Simulation summary

With PET-OMAD-S+D3(BJ) (machine-learned potential), we obtain for Mo3S5Se in Cm an atomic volume of 17 Å3/atom.
Calculations on a sheet of ordered W0.5Mo0.5Se0.5Te1.5 in Pm (1 ML) with PBE0@PBE (remark: doubtful) yield a CBM depth below vacuum of 3.2 eV.
Calculations on a sheet of PbSnI6 in R3 (1 ML) with r²SCAN+D3(BJ) yield an average nearest-neighbor distance of 2.932 Å, a vertical height h between the lowest and highest atoms of 3.447 Å and a lattice constant a of 7.636 Å.
Calculations on the (001) surface of Ni2AuSn in Cmcm (8.6 Å film) with PET-OMat-S (machine-learned potential) yield a surface energy per unit area of 1.0 J/m2.